Simulation summary

amorphous InGaZnO₄ generated with a cooling rate of 3 K/ps, O atom (neighbours Ga at 1.90 Å (which has 3 O), Zn at 1.97 Å (4 O), In at 2.14 Å (5 O); 1.94 Å from the defect) at an O vacancy holding one H (charge -1; as H on metal; the missing O was bonded to 3 Ga; nearest metals Ga at 1.9 Å, Ga at 2.4 Å, Ga at 2.5 Å, Ga at 2.7 Å and Zn at 3.4 Å)
functional: HSE06 on r²SCAN geometries
remark: such values missed their lab check; a learned potential made the glass; it may ionize in a larger cell; metals trap two of the electrons, and in HSE06 such forms are almost never as stable as charge +1; the sign means little, as η is near 1
C_Q (e²qQ/h) of ¹⁷O: 4.62 MHz
quadrupole asymmetry parameter η: 0.97